First-principles data

The etch step Br2(g) → Br (on 1 O) + Br (on 1 Zr) (Br2 breaking its Br-Br bond) on bare monoclinic ZrO2(-111) (1.33 nm² cell) was studied in r2SCAN+rVV10 (remark: charges from the smooth valence density), where its Σq_Bader (gas-derived atoms, TS) equals -0.38 e and its sum of the Bader charges of the atoms from the gas phase (products adsorbed) equals -0.38 e.

The etch step CHF3(g) → CHF2 (on 1 La and 1 O) + F (on 3 La), with the surface's La-O formed (CHF3 breaking its C-F bond) on hexagonal La2O3(0001) surface, bare (periodic slab with a lateral area of 1.20 nm²) was studied in r2SCAN+rVV10 (remark: charges from the smooth valence density), where its Σq_Bader (gas-derived atoms, TS) equals -0.29 e and its sum of the Bader charges of the atoms from the gas phase (products adsorbed) equals -0.30 e.

Within r2SCAN+rVV10, the etch step (*O)2SiF2 + Cl2(g) → (*O)SiClF2 + *OCl (Cl2 breaking the Si-O back bond; once the site has reacted with 1 HF) on α-quartz SiO2(10-10) at 7.6 vicinal silanol groups/nm² (periodic slab with a lateral area of 1.31 nm²) (remark: charges from the smooth valence density) is found to have a Σq_Bader (gas-derived atoms, TS) of -0.43 e and a sum of the Bader charges of the atoms from the gas phase (products adsorbed) of -0.51 e.

Within r2SCAN+rVV10, the reaction H2Se(g) → SeH* + H* (dissociative adsorption; SeH goes to the In atom and H to the P atom) at the two atoms of one dimer (bare In and bare P) on clean InP(001)-2×4 reconstruction with mixed dimers (periodic cell with a 2.77 nm² cross section) (remark: charges from the smooth valence density) is found to have a q_Bader of the atoms that came from the gas, at the transition state of -0.08 e and a summed Bader charge of the atoms from the gas phase in the adsorbed-product state of -0.86 e.

The etch step (*N)3Si(OH) + H2O(g) → (*N)2Si(OH)2 + *NH (H2O breaking the Si-N back bond, with a neighbouring group of the surface as the proton's relay) on β-Si3N4(10-10) with 4.5 × 10¹⁴ NH2/cm² and 4.5 × 10¹⁴ NH/cm² (periodic slab with a lateral area of 1.32 nm²) was studied in r2SCAN+rVV10 (remark: charges from the smooth valence density), where its sum of the Bader charges of the atoms from the gas phase (products adsorbed) equals -0.40 e.

Within r2SCAN+rVV10, the etch step *GaF + F2(g) → *GaF-F + F (on 1 As), where F is shared with Ga (F2 splitting its F-F bond; once the site has reacted with 1 F2) on (110) face of GaAs with no preadsorbed species (periodic slab with a lateral area of 1.35 nm²) (remark: charges from the smooth valence density) is found to have a sum of the Bader charges of the atoms from the gas phase (products adsorbed) of -1.41 e.

Within r2SCAN+rVV10, the etch step *AlBr2 + HBr(g) → *AlBr2-Br + H (on 1 Br) (HBr splitting its H-Br bond; once the site has reacted with 2 HBr) on bare amorphous Al2O3 (at a site with one Al that starts bonded to O at 1.70, O at 1.78, O at 1.83 and Br at 2.29 Å, 1.11 nm² cell) (remark: one patch of a glass that a learned potential made; the product is barely a minimum; the reference surface relaxed to a lower form; the site starts with other ligands than the equation's; charges from the smooth valence density) is found to have a sum of the Bader charges of the atoms from the gas phase (products adsorbed) of -0.39 e.